Within r²SCAN, an In atom (bonded to 5 O; to 6 O without the defect; 3.73 Å from the defect) at an O vacancy (charge 0; the missing O was bonded to 1 Ga and 3 Zn; nearest metals Zn at 1.4 Å, Ga at 1.6 Å, Zn at 2.4 Å, Zn at 2.6 Å and Zn at 3.3 Å) in amorphous mixed oxide of indium, gallium and zinc in the atomic proportions 1:3:6 (remark: such values missed their lab check, which had only other elements; a learned potential made the glass; includes a lasting rearrangement of the glass; the sign means little, as η is near 1) is found to have a C_Q(¹¹⁵In) of -203 MHz and a quadrupolar asymmetry of 0.93.
Within PBEsol on r²SCAN geometries, V on Rh's site in RhAl in Pm-3m (remark: not checked against measurements) is found to have a heat of solution of vanadium (references: bulk V and bulk Rh) of 2.23 eV.
Within rev-vdW-DF2, Au_ad on free-standing ML BiOCl (remark: depends on the cell's size; the same atoms are lower as another defect; not checked against measurements) is found to have a binding energy of the free neutral atom to the sheet (positive if bound) of 0.90 eV.
the aqueous oxidation of the Si-Si bond of Si(OH)-Si at a corner of a ten-atom cage cut from silicon and capped with H, as on a (111) face (a cluster model of silicon) by H2SO5 (3 more explicit waters, c(etchant) = 1 mol/L, etchant preassembled, oxidation in multiple steps) was studied in PBE0-D3(BJ)/SMD//B3LYP-D4 (remark: this method missed its lab check), where its Gibbs free energy of association of the separated reactants into the reactant complex at 25 °C equals 9.6 kJ/mol, its ΔG_IM relative to the sum of the isolated reactants (adduct intermediate, T = 25 °C) equals 77.3 kJ/mol, its ΔG(isolated reactants → TS2) at 25 °C (Si-O formation, Si-Si and O-O cleavage and 2 H transfers in TS2) equals 83.1 kJ/mol and its ΔG_PC relative to isolated reactants (T = 25 °C) equals -471.6 kJ/mol.
A Zn atom (bonded to 3 O; 3.69 Å from the defect) at an O vacancy (charge 0; the missing O was bonded to 3 In and 1 Zn; nearest metals In at 2.2 Å, In at 2.3 Å, Zn at 2.4 Å, Zn at 3.2 Å and Zn at 3.2 Å) in amorphous mixed oxide of indium, gallium and zinc in the atomic proportions 2:1:3 was studied in HSE06 on r²SCAN geometries (remark: such values missed their lab check; a learned potential made the glass; it may ionize in a larger cell; includes a lasting rearrangement of the glass), where its C_Q(⁶⁷Zn) equals -19.7 MHz.
Within optB88-vdW on rev-vdW-DF2 geometries, an ordered monolayer of the phosphonic acid C10H6F17O3P (R-PO(OH)2 → RPO3H* + ½ H2, R = 1H,1H,2H,2H-perfluorodecyl) on Re(0001) (clean surface) (grafting density 3.81 molecules/nm², 1 per simulation cell) (remark: not checked against measurements; noisy by about 0.05 eV) is found to have a bare-substrate work function of 5.26 eV.
Within r²SCAN+rVV10, one NO molecule in amorphous porous organosilicate (SiCOH) with a 2:3 molar ratio of methyl groups to silicon (Si27C18O45H54 structural model) (at the transition state in the bottleneck of one simulation cell, centered 2.66 Å from the nearest atom of the unperturbed glass, shortest contact N···H 2.71 Å) (remark: the glass is a bond-switching model; the search can miss sites where the gas takes an electron or reacts; the top is approximate, as no saddle converged) is found to have a highest harmonic frequency from the guest-only partial Hessian of 1990 cm^-1, a 2nd largest harmonic wavenumber of the guest species with the host immobilized of 80 cm^-1, a 3rd highest harmonic vibrational wavenumber of the guest in the rigid glass of 70 cm^-1 and a harmonic wavenumber ν̃ of the 4th highest guest mode in a rigid glass matrix of 50 cm^-1.
Within r²SCAN on HSE06 geometries, a substitutional gallium atom paired with a substitutional gold atom in diamond cubic Si (charge 0, spin 1, about C3v symmetry, nucleus: Au with 3 Si at 2.42 Å and 1 Ga at 2.66 Å, part of the defect and with the most spin) (remark: transition-metal guests' couplings missed their lab check; the ground state is unsure; the orbital term is left out, and may be large) is found to have an A_iso(¹⁹⁷Au) of -50.0 MHz and a ¹⁹⁷Au anisotropic hyperfine coupling b (A_∥ = a + 2b) of -9.62 MHz.
hydrolysis of Si(GeH3)3–GeH3 (a cluster mimicking SiGe) at the Si–Ge bond promoted by H3PO4(aq) (extra explicit H2O: 3, etchant: 1 mol/L, pathway: direct, no adduct) was studied in B3LYP-D4/C-PCM (remark: this method missed its lab check; rough, as its top isn't a saddle; ωB97M-V's barriers for Ge and SiGe are far above those from measured etch rates), where its Gibbs free energy increase at 25 °C between the two points that define the ωB97M-V barrier equals 153.5 kJ/mol.
Within LDA, anion-substituted WZ ZnO ([Se] = 4.17% of anions) (Zn48O46Se2 cell at zero stress, uniform ferroelectric switching through the h-BN-like structure) (remark: the same calculation in r2SCAN+rVV10 missed its lab check; real films switch at far lower fields) is found to have a forward intrinsic coercive field (maximum-slope estimate from the switching path) of 24.4 MV/cm and a homogeneous-switching coercive field from the path's steepest slope, backward of 23.8 MV/cm.
SiH3N(CH3)2* → SiH2N(CH3)2* + H* on Si-terminated PtSi(011) (b < a < c) with 17.7 Pt nm⁻² preadsorbed (surface cell area 1.58 nm²) was studied in r²SCAN+rVV10//rev-vdW-DF2 (remark: the same calculation in rev-vdW-DF2 missed its lab check on clean surfaces' barriers; the saddle has no imaginary mode on a rigid slab), where its E_TS relative to the gas-phase reactant equals -1.47 eV.
Within HSE, Mg on Ga's site next to a vacancy of Ga in wurtzite GaN in P63mc (net spin 1 μB at charge +1 and 0 μB at charge 0) (remark: such energies were too low in their lab check) is found to have a classical (Franck-Condon) emission energy for radiative electron capture at charge +1 of 1.46 eV, an E_abs for electron photoemission to the conduction band from q = 0 (vertical) of 2.68 eV, a vertical emission energy for radiative hole capture at charge state 0 of 0.53 eV and a vertical optical transition energy for hole ionization at q = +1 of 1.75 eV.